Computed values

Compound  Space group  Theory  Interband ε_2 at 3 eV  Interband ε_2 at 5 eV
ScCu6Zn6  Immm  DFT-r2SCAN  10  5.7